amorphous In-Zn oxide (In:Zn = 1:1), O atom (bonded to 3 In and 1 Zn; 2.87 Å from the defect) at an O vacancy (charge 0; the missing O was bonded to 2 In and 2 Zn; nearest metals In at 1.7 Å, In at 2.0 Å, Zn at 2.1 Å, Zn at 2.5 Å and In at 3.6 Å) by r²SCAN (remark: such values missed their lab check; a learned potential made the glass; the sign means little, as η is near 1) → ¹⁷O quadrupole coupling constant (C_Q) 1.70 MHz, electric field gradient asymmetry parameter 0.98
indium zinc oxide (amorphous, 1 In per 2 Zn), O atom (bonded to 2 In and 2 Zn; 3.10 Å from the defect) at interstitial H (charge +1; as a hydroxyl; nearest metals Zn at 2.5 Å, Zn at 2.6 Å, Zn at 2.6 Å, Zn at 2.7 Å and Zn at 2.9 Å) by r²SCAN (remark: such values missed their lab check; a learned potential made the glass) → ¹⁷O quadrupole coupling constant (C_Q) 1.50 MHz, electric field gradient asymmetry parameter 0.80
amorphous In-Ga-Zn oxide (In:Ga:Zn = 3:2:1), O atom (neighbours Ga at 1.82 Å (which has 4 O), Ga at 1.88 Å (5 O), In at 2.10 Å (5 O); 3.81 Å from the defect) at an O vacancy holding one H (charge -1; as H on metal; the missing O was bonded to 2 In, 1 Ga and 1 Zn; nearest metals Zn at 1.8 Å, Ga at 2.0 Å, In at 2.2 Å, In at 2.6 Å and In at 3.3 Å) by HSE06 on r²SCAN geometries (remark: such values missed their lab check; a learned potential made the glass; it may ionize in a larger cell; metals trap two of the electrons, and in HSE06 such forms are almost never as stable as charge +1; includes a lasting rearrangement of the glass) → ¹⁷O quadrupole coupling constant (C_Q) 5.60 MHz, electric field gradient asymmetry parameter 0.33
Ga$_{2}$O$_{3}$ in the amorphous phase, O atom (bonded to 3 Ga; 2.36 Å from the defect) at an O vacancy with one H 2.6 Å away (charge -1; as H on metal; the missing O was bonded to 4 Ga; the metals nearest to the vacant site are Ga at 1.5 Å, Ga at 1.8 Å, Ga at 2.3 Å, Ga at 2.3 Å and Ga at 3.3 Å) by HSE06 on r²SCAN geometries (remark: such values missed their lab check; a learned potential made the glass; metals trap two of the electrons) → ¹⁷O quadrupole coupling constant (C_Q) 4.50 MHz
indium zinc oxide (amorphous, 2 In per 1 Zn), O atom (bonded to 3 In and 1 Zn; 2.66 Å from the defect) at an O vacancy (charge 0; the missing O was bonded to 4 In; nearest metals In at 1.7 Å, In at 2.4 Å, In at 2.5 Å, In at 2.8 Å and Zn at 3.7 Å) by LAK on r²SCAN geometries (remark: such values missed their lab check; a learned potential made the glass; includes a lasting rearrangement of the glass) → ¹⁷O quadrupole coupling constant (C_Q) -2.23 MHz
gallium zinc oxide (amorphous, 1 Ga per 5 Zn), O atom (bonded to 1 Ga and 3 Zn; 3.64 Å from the defect) at interstitial H (charge +1; as a hydroxyl; nearest metals Ga at 2.5 Å, Zn at 2.6 Å, Zn at 2.9 Å, Zn at 2.9 Å and Zn at 3.0 Å) by r²SCAN (remark: such values missed their lab check; a learned potential made the glass) → ¹⁷O quadrupole coupling constant (C_Q) 5.28 MHz, electric field gradient asymmetry parameter 0.25
gallium zinc oxide (amorphous, 5 Ga per 1 Zn), O atom (bonded to 3 Ga; 3.85 Å from the defect) at interstitial H (charge -1; as a hydroxyl; nearest metals Zn at 2.5 Å, Ga at 2.5 Å, Ga at 2.6 Å, Ga at 2.6 Å and Ga at 2.8 Å) by HSE06 on r²SCAN geometries (remark: such values missed their lab check; a learned potential made the glass; metals trap two of the electrons) → ¹⁷O quadrupole coupling constant (C_Q) 5.95 MHz
indium gallium oxide (amorphous, 1 In per 2 Ga), O atom (neighbours Ga at 1.85 Å (which has 4 O), Ga at 1.89 Å (5 O), Ga at 1.94 Å (5 O); 2.37 Å from the defect) at an O vacancy with one H 4.3 Å away (charge +1; as H on metal; the missing O was bonded to 1 In and 2 Ga; the metals nearest to the vacant site are Ga at 1.9 Å, In at 2.0 Å, Ga at 2.3 Å, In at 2.9 Å and Ga at 3.5 Å) by HSE06 on r²SCAN geometries (remark: such values missed their lab check; a learned potential made the glass) → ¹⁷O quadrupole coupling constant (C_Q) 5.75 MHz, electric field gradient asymmetry parameter 0.37
amorphous indium gallium zinc oxide with an atomic ratio of In:Ga:Zn = 2:3:1, O atom (bonded to 2 Ga and 1 Zn at 1.88 to 1.98 Å), defect-free, quenched sample 8 by HSE06 on r²SCAN geometries (remark: such values missed their lab check; a learned potential made the glass) → ¹⁷O quadrupole coupling constant (C_Q) 5.37 MHz
amorphous In-Ga-Zn oxide (In:Ga:Zn = 2:1:3), O atom (bonded to 1 In and 3 Zn; 2.90 Å from the defect) at two interstitial H from a split H2 (charge 0; as one H on metal and a hydroxyl; the metals nearest to either H are Zn at 1.7 Å, Zn at 1.8 Å, Zn at 2.2 Å, In at 2.6 Å and In at 2.8 Å) by r²SCAN (remark: such values missed their lab check; a learned potential made the glass) → ¹⁷O quadrupole coupling constant (C_Q) -1.52 MHz, electric field gradient asymmetry parameter 0.58
amorphous indium gallium zinc oxide with an atomic ratio of In:Ga:Zn = 10:1:1, O atom (bonded to 2 In and 1 Ga at 1.85 to 2.24 Å), defect-free, quenched sample 5 by HSE06 on r²SCAN geometries (remark: such values missed their lab check; a learned potential made the glass) → ¹⁷O quadrupole coupling constant (C_Q) -3.11 MHz
gallium zinc oxide (amorphous, 1 Ga per 1 Zn), O atom (bonded to 2 Ga and 2 Zn at 1.84 to 2.28 Å), defect-free, quenched sample 3 by HSE06 on r²SCAN geometries (remark: such values missed their lab check; a learned potential made the glass) → ¹⁷O quadrupole coupling constant (C_Q) -2.54 MHz